DFT results

compound; space group; case; theory; remark; result; experiment
Ru2TaGe; C2/m; -; r²SCAN; -; formation energy -0.41 eV per atom; -
LaCuS2; P3m1; -; GGA-PBEsol; -; formation energy -1.38 eV per atom; -
Li3AlSb2; Ibam; -; r²SCAN+rVV10; -; formation energy -0.55 eV per atom; -
Ir3Si; I4/mcm; -; r²SCAN; -; formation energy -0.40 eV per atom; formation enthalpy = -0.398 eV/atom (298 K)
ReAlSi; P4/nmm; -; r²SCAN+rVV10; -; "holes' distance to the next band at their edge 0.13 eV; electrons' least distance to the next band, among the states near their edge 1.45 eV; holes' least distance to the next band, among the states near their edge 0.09 eV; mean mass of the heavier carrier 0.52 mₑ; contrast between the electrons' and the holes' directions 23.7"; -
Rb2Hg3Sn2F12; R-3; -; an independent-particle absorption spectrum (r²SCAN+rVV10, shifted to HSE06's gap); -; "birefringence at 589 nm 0.620; refractive index at 589 nm 1.91; calculated height of the onset of absorption above the band gap 0.00 eV"; -
Na2Sr2U3O12; R-3m; -; HSE; -; calculated least direct gap 3.81 eV; -
Ca4BiAsI2; R-3m; -; r²SCAN+rVV10; -; formation energy -1.49 eV per atom; -
Lu2ThS; R-3m; -; r²SCAN; -; "energy above competing phases 22 meV/atom; states at Fermi level 0.82 per eV per atom"; -
Ba2PdHg; Amm2; -; GGA-PBE; -; "density 6.79 g/cm³; energy above competing phases 26 meV/atom; cohesive energy 2.44 eV/atom; states at Fermi level 0.77 per eV per atom"; -
potassium tantalate (KTaO3); Pm-3m; -; r²SCAN+rVV10; -; net magnetic moment 0.00 μB per atom; -
K3HTe; Pm-3m; -; r²SCAN; -; formation energy -0.87 eV per atom; -
Co2(CN2)3; R-3c; -; r²SCAN; -; volume 9.7 Å³ per atom; -
aluminum tantalate (AlTaO4); C2/m; -; r²SCAN+rVV10; -; static dielectric constant 11.0; -
TlAsTe2; R-3m; start: HSE06; GW (G0W0@HSE06); -; calculated band gap 0.44 eV; TlAsTe2 (amorphous): optical gap = 0.62 eV (300 K)
Li2BiInS4; P2/c; -; HSE06 with spin-orbit coupling; -; calculated band gap 1.27 eV; -
tin thiohypodiphosphate (Sn2P2S6); R-3; -; HSE; -; calculated least direct gap 2.38 eV; -
BaSr; Pm-3m; -; r²SCAN; -; spin polarisation of the current, negative for the minority spin 0.0 %; -
K2LuF5; Cmcm; -; r²SCAN+rVV10; without LO-TO splitting; highest zone-center phonon frequency 477 cm⁻¹; -
YCu2Be2Al; Cmmm; -; GGA-PBEsol; -; "density 5.29 g/cm³; states at Fermi level 0.42 per eV per atom"; -
neodymium nitride (NdN); Fm-3m; temperature: 600, doping: 20; a constant relaxation time in r²SCAN with spin-orbit coupling; -; "Seebeck coefficient with 10²⁰ electrons per cm³ at 600 K from the bands alone -112 μV/K; Seebeck coefficient with 10²⁰ holes per cm³ at 600 K from the bands alone 233 μV/K"; -
Ba2InGaO5; Imma; -; r²SCAN; -; volume 15.7 Å³ per atom; -
NaLiO; P213; -; HSE; -; calculated band gap 4.15 eV; -
Na2O; P63mc; -; r²SCAN; -; formation energy -1.30 eV per atom; Na2O (Fm-3m): formation enthalpy = -99 kcal/mol (298 K)